## a-GaZnO (Ga:Zn = 2:1), Ga atom (bonded to 4 O; 3.25 Å from the defect) at interstitial H (charge -1; as a hydroxyl; nearest metals Ga at 2.5 Å, Ga at 2.5 Å, Zn at 2.9 Å, Ga at 3.0 Å and Ga at 3.2 Å)
LAK on r²SCAN geometries results
remark: such values missed their lab check; a learned potential made the glass; metals trap two of the electrons, and in HSE06 such forms are almost never as stable as charge +1; includes a lasting rearrangement of the glass
gallium-71 quadrupolar coupling C_Q: 18.8 MHz

## glassy InGaZnO<sub>4</sub>, Ga atom (bonded to 4 O at 1.82 to 1.89 Å), defect-free, melt-quenched sample 4
r²SCAN with semicore states results
remark: such values missed their lab check; a learned potential made the glass
gallium-71 quadrupolar coupling C_Q: -13.6 MHz

## amorphous In-Ga-Zn oxide (In:Ga:Zn = 1:1:2), Ga atom (neighbours O at 1.81, 1.84 and 1.85 Å; H at 1.66 Å; nearest metal Zn at 2.98 Å; 1.66 Å from the defect) at an O vacancy holding one H (charge +1; as H on metal; the missing O was bonded to 1 Ga and 2 Zn; nearest metals Ga at 1.8 Å, Zn at 2.0 Å, Zn at 2.5 Å, Zn at 3.5 Å and Zn at 3.7 Å)
LAK on r²SCAN geometries results
remark: such values missed their lab check; a learned potential made the glass
gallium-71 quadrupolar coupling C_Q: -12.0 MHz
quadrupolar asymmetry: 0.61

## amorphous In-Ga oxide (In:Ga = 1:5), Ga atom (bonded to 4 O; to 5 O without the defect; 2.34 Å from the defect) at an O vacancy holding two H (charge +2; as one H on metal and a hydroxyl; the missing O was bonded to 1 In and 3 Ga; nearest metals Ga at 1.9 Å, Ga at 2.2 Å, Ga at 2.3 Å, In at 2.5 Å and Ga at 3.6 Å)
LAK on r²SCAN geometries results
remark: such values missed their lab check; a learned potential made the glass; the sign means little, as η is near 1
gallium-71 quadrupolar coupling C_Q: 20.3 MHz

## amorphous indium gallium zinc oxide with an atomic ratio of In:Ga:Zn = 1:3:2, Ga atom (bonded to 4 O at 1.81 to 1.89 Å) (the lower in coupling of 2 such), defect-free, melt-quenched sample 4
HSE06 on r²SCAN geometries results
remark: such values missed their lab check; a learned potential made the glass; the sign means little, as η is near 1
gallium-71 quadrupolar coupling C_Q: 14.4 MHz

## amorphous Ga2O3, Ga atom (with a share of the trapped electrons; neighbours O at 1.91, 1.95 and 2.01 Å; nearest metal Ga at 2.45 Å; 1.63 Å from the defect) at an O vacancy holding one H (charge -1; as H on metal; the missing O was bonded to 3 Ga; nearest metals Ga at 1.1 Å, Ga at 1.6 Å, Ga at 2.5 Å, Ga at 3.1 Å and Ga at 3.4 Å)
HSE06 on r²SCAN geometries results
remark: such values missed their lab check; a learned potential made the glass; metals trap two of the electrons, and in HSE06 such forms are almost never as stable as charge +1
gallium-71 quadrupolar coupling C_Q: -27.5 MHz
quadrupolar asymmetry: 0.43

## amorphous indium gallium zinc oxide with an atomic ratio of In:Ga:Zn = 2:2:1, Ga atom (bonded to 4 O at 1.81 to 1.91 Å) (the lower in coupling of 2 such), defect-free, melt-quenched sample 8
r²SCAN with semicore states results
remark: such values missed their lab check; a learned potential made the glass
gallium-71 quadrupolar coupling C_Q: -25.0 MHz

## amorphous indium gallium zinc oxide with an atomic ratio of In:Ga:Zn = 4:1:1, Ga atom (bonded to 5 O at 1.86 to 2.20 Å), defect-free, melt-quenched sample 1
HSE06 on r²SCAN geometries results
remark: such values missed their lab check; a learned potential made the glass
gallium-71 quadrupolar coupling C_Q: 23.7 MHz

## amorphous indium gallium zinc oxide with an atomic ratio of In:Ga:Zn = 2:1:1, Ga atom (bonded to 5 O; to 4 O without the defect; 3.38 Å from the defect) at an O vacancy holding one H (charge -1; as H on metal; the missing O was bonded to 2 In and 2 Zn; nearest metals Zn at 1.5 Å, Zn at 2.1 Å, In at 2.5 Å, In at 2.5 Å and In at 2.9 Å)
LAK on r²SCAN geometries results
remark: such values missed their lab check; a learned potential made the glass; it may ionize in a larger cell; metals trap two of the electrons, and in HSE06 such forms are almost never as stable as charge +1; includes a lasting rearrangement of the glass; the sign means little, as η is near 1
gallium-71 quadrupolar coupling C_Q: -16.4 MHz

## a-InGaO (In:Ga = 1:1), Ga atom (bonded to 4 O; 3.29 Å from the defect) at interstitial H (charge +1; as a hydroxyl; nearest metals In at 2.7 Å, In at 2.7 Å, In at 2.9 Å, Ga at 2.9 Å and In at 3.0 Å)
LAK on r²SCAN geometries results
remark: such values missed their lab check; a learned potential made the glass
gallium-71 quadrupolar coupling C_Q: -15.8 MHz

## amorphous In-Ga-Zn oxide (In:Ga:Zn = 1:4:1), Ga atom (bonded to 4 O; 3.63 Å from the defect) at an O vacancy (charge 0; the missing O was bonded to 1 In and 2 Ga; nearest metals Ga at 1.3 Å, Ga at 1.6 Å, In at 2.2 Å, In at 3.4 Å and Ga at 3.4 Å)
LAK on r²SCAN geometries results
remark: such values missed their lab check; a learned potential made the glass
gallium-71 quadrupolar coupling C_Q: 13.4 MHz

## amorphous In-Ga-Zn oxide (In:Ga:Zn = 2:3:1), Ga atom (bonded to 5 O at 1.85 to 1.99 Å), defect-free, quenched sample 2
HSE06 on r²SCAN geometries results
remark: such values missed their lab check; a learned potential made the glass
gallium-71 quadrupolar coupling C_Q: -6.9 MHz